Computed values

We ran HSE06 hybrid DFT on near-interface oxygen vacancy in a-Al2O3/a-In3GaZn2O8 (1.4 Å into the amorphous In3GaZn2O8 from interface 2, at a site bonded to 1 Ga + 2 In + 1 Zn) (remark: one site in one model; a metastable level; the glass itself may hold the carrier; not converged with the cell's size; this method missed its lab check; includes rebonding) and found that its vertical level above valence band of amorphous In3GaZn2O8 (charge +1 to 0) is 2.75 eV, its relaxation energy after the vertical transition (charge +1 to 0) is 0.93 eV, its vertical level above valence band of amorphous In3GaZn2O8 (charge 0 to +1) is 0.53 eV, its relaxation energy after the vertical transition (charge 0 to +1) is 1.29 eV and its mass-weighted displacement ΔQ between the charge states (+1/0) is 12.1 amu^½ Å.